Ba2Sr2PbGeS8 (space group Pm) | PET-OMat-S (machine-learned potential) | max. Γ phonon freq. (computed cell): 374.7 cm^-1
Mo3CP (space group #63) | PET-OMat-S (machine-learned potential) | max. Γ phonon freq. (computed cell): 658.4 cm^-1
Pb6Sn2TeS3Se4 (space group #8) | SevenNet-0 (machine-learned potential) | max. Γ phonon freq. (computed cell): 199.4 cm^-1 | formation energy referenced to the R-3m phases of Pb3SnS2Se2 and Pb3SnTe2Se2: 2.919 meV per atom
CaAl2Se2Te2 (space group #66) | PBEsol | max. Γ phonon freq. (computed cell): 396.4 cm^-1 | direction-averaged hole mass mh (harmonic mean): 0.489 mₑ
Zr2Nb2Ta4SiGe3 (space group I4mm) | MACE-MPA-0 (machine-learned potential) | max. Γ phonon freq. (computed cell): 355.0 cm^-1 | formation energy referenced to the P4mm phases of ZrNbTa2Ge2 and ZrNbTa2Si2: -9.943 meV per atom
intermetallic Nb3FeNi (space group #69) | SevenNet-l3i5 (machine-learned potential) | max. Γ phonon freq. (computed cell): 348.3 cm^-1
rhombohedral KO3I | SevenNet-0 (machine-learned potential) | max. Γ phonon freq. (computed cell): 781.0 cm^-1
TeSeO4 (space group #20) | r2SCAN | max. Γ phonon freq. (computed cell): 816.9 cm^-1
YLuCl5F (space group #107) | PET-MAD-S 1.6 (machine-learned potential) | max. Γ phonon freq. (computed cell): 459.8 cm^-1
Ca2Mg10AlIn2Ga (space group C2) | r2SCAN | max. Γ phonon freq. (computed cell): 286.1 cm^-1
LaCdInGaAl4 (space group #99) | PET-OMAD-S (machine-learned potential) | max. Γ phonon freq. (computed cell): 272.7 cm^-1
Cs2Mg2Zn6AsP5 (space group #42) | SevenNet-l3i5 (machine-learned potential) | max. Γ phonon freq. (computed cell): 316.5 cm^-1 | formation energy referenced to the Pmm2 phases of CsMgZn3As3 and CsMgZn3P3: -1.331 meV per atom
intermetallic Hf2TaMoNb2 (space group #74) | PET-OMat-S (machine-learned potential) | max. Γ phonon freq. (computed cell): 195.8 cm^-1 | formation energy referenced to the P4/nmm phases of HfTaNb and HfMoNb: 21.44 meV per atom
AlB5N6 (space group #189) | rVV10 | max. Γ phonon freq. (computed cell): 1384 cm^-1
strontium tin bismuth oxide Sr2SnBiO6 (space group #225) | MACE-MPA-0 (machine-learned potential) | max. Γ phonon freq. (computed cell): 706.4 cm^-1
La2Al2SiGeO10 (space group #5) | SevenNet-l3i5+D3(BJ) (machine-learned potential) | max. Γ phonon freq. (computed cell): 889.5 cm^-1
CaGa2AsPO7 (space group #146) | MACE-MPA-0 (machine-learned potential) | max. Γ phonon freq. (computed cell): 915.3 cm^-1 | formation energy referenced to the R32 phases of CaGa2As2O7 and CaGa2P2O7: -7.488 meV per atom
V8MoW3Ni4 (space group I4/mmm) | PET-OMat-S (machine-learned potential) | max. Γ phonon freq. (computed cell): 317.4 cm^-1
K3RbCl8F4 (space group #139) | PET-MAD-S 1.6+D3(BJ) (machine-learned potential) | max. Γ phonon freq. (computed cell): 479.4 cm^-1 | formation energy referenced to the P4/mmm phases of RbCl2F and KCl2F: 1.338 meV per atom
Cs2InBr4Cl (space group #107) | PET-OMat-S+D3(BJ) (machine-learned potential) | max. Γ phonon freq. (computed cell): 294.3 cm^-1 | formation energy referenced to the I4mm phases of Cs2InCl5 and Cs2InBr5: -0.444 meV per atom
palladium nickel platinum silicide PdNiPtSi2 (space group #26) | PET-OMat-S (machine-learned potential) | max. Γ phonon freq. (computed cell): 408.7 cm^-1 | formation energy referenced to the P4/mbm phases of PdNi2Si2 and PdPt2Si2: 20.08 meV per atom
Cd4HgTeSSe3 (space group #6) | PET-OMAD-S+D3(BJ) (machine-learned potential) | max. Γ phonon freq. (computed cell): 285.6 cm^-1 | formation energy referenced to the R3m phases of Cd4HgS2Se3 and Cd4HgTe2Se3: -1.300 meV per atom
Fr2SbAs2 (space group C2/m) | PET-MAD-S 1.6 (machine-learned potential) | max. Γ phonon freq. (computed cell): 261.5 cm^-1 | formation energy referenced to the Fmmm phases of Fr2Sb3 and Fr2As3: 12.70 meV per atom
Ag3Pd3InSb (space group Imm2) | PET-OMAD-S (machine-learned potential) | max. Γ phonon freq. (computed cell): 171.8 cm^-1